Computed values

amorphous-phase InGaZnO4, Zn atom (bonded to 5 O; 3.93 Å from the defect) at interstitial H (charge +1; as a hydroxyl; nearest metals Zn at 2.2 Å, In at 2.6 Å, Ga at 2.7 Å, In at 2.8 Å and Ga at 2.9 Å) by DFT-r2SCAN (remark: not checked against measurements; a learned potential made the glass; without the cell's charged background, about 0.2 eV higher per unit of positive charge; with the core hole its sign may differ) → initial-state Zn 1s core-level binding energy shift relative to the Zn average in the defect-free film -0.31 eV, initial-state Zn 1s core-level binding energy shift relative to the same atom in the defect-free structure -0.07 eV